## Ti(PO4)F (space group C2/c), electrons in the conduction band
r2SCAN with spin–orbit coupling results
thermoelectric power at 300 K and a carrier density of 1e+18 cm⁻³: -685 μV K⁻¹
thermoelectric power at 300 K and a carrier density of 1e+19 cm⁻³: -488 μV K⁻¹
thermoelectric power at 300 K and a carrier density of 1e+20 cm⁻³: -293 μV K⁻¹
thermoelectric power at 300 K and a carrier density of 1e+21 cm⁻³: -122 μV K⁻¹

## LuCu2O4 (space group I41/a)
r2SCAN results
mean Lu on-site force constant: 199 N/m
mean Cu on-site force constant: 322 N/m
mean O on-site force constant: 209 N/m